Computed values

Cs2GeCl5Br (#107); DFT-PBEsol; calculated band-gap energy: 1.69 eV
Bi3SbO2S4 (#8), P = 3 GPa; DFT-r2SCAN; volume: 21.4 Å³ per atom
indium gallium aluminum antimonide In3GaAl3Sb7 (#160); BEEF-vdW (remark: doubtful: it includes the strain energy of another functional's geometry); formation energy: -0.10 eV/atom
Fe8S4TeSe3 (#107), ε_[100] = +1.2%, uniaxial; PBEsol+DMFT; calculated band-gap energy: 0.00 eV
chalcopyrite AgGaS2 (I-42d), +1.6% biaxial strain in the (100) plane; SG4; effective mass of electrons: 0.14 m_0
cesium potassium hafnium sulfide Cs2K2HfS4 (#21); DFT-r2SCAN; effective mass of electrons: 0.57 m_0
Hg7STe6 (#119); Hartree-Fock; calculated band-gap energy: 5.17 eV
intermetallic MgTaRuAu (#216), using the MgTaRuIr cell parameters; vdW-DF3-opt2; N(E) within ~0.2 eV of E_F: 0.763 states/eV per atom; Fermi-surface average of v_F: 3.766 10⁵ m/s
CoFCl (#11), parallel spin alignment; rev-vdW-DF2; magnetic moment per atom: 1.00 μB/atom
Pd2Ni2In2BiSb (#6); PBEsol+DMFT; largest long-lived d-shell local moment in the paramagnetic state: 0.085 μ_B; largest instantaneous d-shell moment m_inst: 0.985 μ_B; quasi-particle mass in units of the bare band mass: 1.225
intermetallic Nb2MnIn (#123); DFT-PBEsol; N(E) within ~0.2 eV of E_F: 0.746 states/eV per atom; Fermi-surface average of v_F: 3.464 10⁵ m/s
silver radium rhenium oxide AgRa2ReO6 (#225); PET-MAD-S 1.6 (machine-learned potential); polycrystalline shear modulus in the Voigt-Reuss-Hill approximation: 29.90 GPa; Young's modulus (Voigt–Reuss–Hill average): 79.73 GPa; C11: 129.3 GPa; C12: 54.80 GPa; C44: 25.79 GPa; VRH Poisson's ratio: 0.333